| compound | case | theory | remark | result |
|---|---|---|---|---|
| model 2 of the a-SiO2/a-InGaZnO4 interface with a nearby O vacancy and added H | in the amorphous InGaZnO4, 3.2 Å away from interface 1 | r²SCAN | one site in one model; the passivant doesn't stay bonded at the defect; this method missed its lab check | relaxed O-H bond length, charge +3 0.980 Å; harmonic O-H stretching-mode wavenumber (q = +3) 3487 1/cm; O-H stretching-mode wavenumber including anharmonicity, charge state +3 3256 1/cm; harmonic O–deuterium stretch wavenumber, q = +3 2538 1/cm; anharmonic O-D LVM wavenumber, q = +3 2417 1/cm |
| near-interfacial V_O defect with one H atom added, a-Al2O3 on a-InGaZnO4 | in the amorphous Al2O3, 0.6 Å away from interface 1 | r²SCAN | one site in one model; the passivant doesn't stay bonded at the defect; its depth differs with its charge; this method missed its lab check | relaxed O-H bond length, charge +3 0.975 Å; harmonic O-H stretching-mode wavenumber (q = +3) 3591 1/cm; O-H stretching-mode wavenumber including anharmonicity, charge state +3 3402 1/cm; harmonic O–deuterium stretch wavenumber, q = +3 2614 1/cm; anharmonic O-D LVM wavenumber, q = +3 2513 1/cm |
| amorphous Al2O3/bixbyite In2O3(001) heterostructure containing a near-interface W_In center with extra H | in the bixbyite In2O3 region, d = 3.7 Å from interface 1 | r²SCAN | one site in one model; the passivant doesn't stay bonded at the defect; this method missed its lab check | relaxed O-H bond length, charge +4 0.976 Å; harmonic O-H stretching-mode wavenumber (q = +4) 3537 1/cm; O-H stretching-mode wavenumber including anharmonicity, charge state +4 3317 1/cm; harmonic O–deuterium stretch wavenumber, q = +4 2575 1/cm; anharmonic O-D LVM wavenumber, q = +4 2458 1/cm |
| O dangling bond (backed by one Si) with added H near the interface of SiO2 on Si(001) (model 4) | in the amorphous SiO2, 3.1 Å away from interface 2 | r²SCAN | one site in one model; this method missed its lab check | relaxed O-H bond length, charge 0 0.961 Å; harmonic O-H stretching-mode wavenumber (q = 0) 3833 1/cm; O-H stretching-mode wavenumber including anharmonicity, charge state 0 3664 1/cm; harmonic O–deuterium stretch wavenumber, q = 0 2791 1/cm; anharmonic O-D LVM wavenumber, q = 0 2700 1/cm |
| near-interfacial V_O defect with one H atom added, a-HfO2 on a-InGaZn4O7 | in the amorphous InGaZn4O7, 0.1 Å away from interface 2 | r²SCAN | one site in one model; the passivant doesn't stay bonded at the defect; its depth differs with its charge; this method missed its lab check | relaxed O-H bond length, charge +3 0.967 Å; harmonic O-H stretching-mode wavenumber (q = +3) 3737 1/cm; O-H stretching-mode wavenumber including anharmonicity, charge state +3 3560 1/cm; harmonic O–deuterium stretch wavenumber, q = +3 2720 1/cm; anharmonic O-D LVM wavenumber, q = +3 2626 1/cm |
| vacant O site with H and F introduced, near the interface of amorphous Al2O3 on amorphous InGaZn4O7 | in the amorphous Al2O3, 0.2 Å away from interface 1 | r²SCAN | one site in one model; this method missed its lab check | relaxed O-H bond length, charge +2 0.986 Å; harmonic O-H stretching-mode wavenumber (q = +2) 3310 1/cm; O-H stretching-mode wavenumber including anharmonicity, charge state +2 2995 1/cm; harmonic O–deuterium stretch wavenumber, q = +2 2410 1/cm; anharmonic O-D LVM wavenumber, q = +2 2245 1/cm |
| near-interfacial V_O defect with one H atom added, a-HfO2 on a-In3GaZn2O8 | in the amorphous In3GaZn2O8, 1.2 Å away from interface 1 | r²SCAN | one site in one model; the passivant doesn't stay bonded at the defect; its depth differs with its charge; this method missed its lab check | relaxed O-H bond length, charge +3 0.969 Å; harmonic O-H stretching-mode wavenumber (q = +3) 3704 1/cm; O-H stretching-mode wavenumber including anharmonicity, charge state +3 3525 1/cm; harmonic O–deuterium stretch wavenumber, q = +3 2697 1/cm; anharmonic O-D LVM wavenumber, q = +3 2601 1/cm |
| an O vacancy with added H near the interface of amorphous HfO2 on amorphous InGa3Zn2O8 | 0.7 Å into the amorphous InGa3Zn2O8 from interface 1 | r²SCAN | one site in one model; the passivant doesn't stay bonded at the defect; its depth differs with its charge; this method missed its lab check | relaxed O-H bond length, charge +3 0.975 Å; harmonic O-H stretching-mode wavenumber (q = +3) 3516 1/cm; O-H stretching-mode wavenumber including anharmonicity, charge state +3 3257 1/cm; harmonic O–deuterium stretch wavenumber, q = +3 2559 1/cm; anharmonic O-D LVM wavenumber, q = +3 2424 1/cm |
| oxygen dangling bond (two hafnium neighbors) with added hydrogen close to the interface of amorphous HfO2 on single-layer WS2 | in the amorphous HfO2, 1.2 Å away from interface 1 | r2SCAN+rVV10 | one site in one model; this method missed its lab check | relaxed O-H bond length, charge 0 0.964 Å; harmonic O-H stretching-mode wavenumber (q = 0) 3713 1/cm; O-H stretching-mode wavenumber including anharmonicity, charge state 0 3494 1/cm; harmonic O–deuterium stretch wavenumber, q = 0 2703 1/cm; anharmonic O-D LVM wavenumber, q = 0 2587 1/cm |
| gaseous Hdmae | name: 2-dimethylaminoethanol | ωB97X-D3(BJ) | - | O-H bond distance 0.971 Å |
| gaseous Hthd⁻ | doublet, anion of: 2,2,6,6-tetramethyl-3,5-heptanedione (enol) | ωB97X-D3(BJ) | more diffuse functions might bind the anion more; the ion is at best metastable | O-H bond distance 1.024 Å |
| vacant O site with H and F introduced, near the interface of amorphous HfO2 on amorphous In2O3 | in the amorphous In2O3, 0.6 Å away from interface 1 | r²SCAN | one site in one model; its depth differs with its charge; this method missed its lab check | relaxed O-H bond length, charge +2 0.996 Å; harmonic O-H stretching-mode wavenumber (q = +2) 3060 1/cm; O-H stretching-mode wavenumber including anharmonicity, charge state +2 2646 1/cm; harmonic O–deuterium stretch wavenumber, q = +2 2227 1/cm; anharmonic O-D LVM wavenumber, q = +2 2015 1/cm |